Simulation summary

PBEsol+D3 gives tetragonal Ca₂ZnO₂Cl₂ in I4/mmm a hole mass (harmonic mean over directions) of 0.696 m_e.
DFT (PBEsol) predicts that a 2D sheet of ordered Hf₀.₅Zr₀.₅Se₂ (uniaxial Δa/a0 = +1.5%, with a the shortest lattice vector) has an ionization energy of 5.50 eV.
PW91 gives rhombohedral scandium orthoaluminate in R-3c a computed smallest direct gap of 3.914 eV.
MACE-MPA-0 (machine-learned potential) predicts that monoclinic Na₄RuIrO₆ in C2 has a formation energy of -1.40 eV per atom.
r2SCAN meta-GGA predicts that GaAlNAs in Pmm2 (-0.75% uniaxial strain along [100]) has a lattice constant a of 3.512 Å, a lattice constant b of 3.620 Å, a lattice constant c of 5.034 Å, a density of 4.817 g/cm³, a mean distance to the nearest neighbour of 2.093 Å and a shortest distance from As to its first shell of neighbours of 2.349 Å.
optB88-vdW gives monoclinic ScGa₂BN₄ in Pm an electron effective mass of 0.27 electron masses.
HSE06@PBE gives cubic ordered Cd₀.₅Zn₀.₅Ga₂O₄ in F-43m (+2.4% [110] uniaxial strain, lateral dimensions fixed) a computed band gap of 3.37 eV.
DFT-LDA gives tetragonal CaCu₂O₂ in I4₁/amd (ε_[110] = +0.8%, uniaxial) an energy relative to the unstrained cell of 0.167 meV/atom and a uniaxial stress, positive in tension of 0.548 GPa.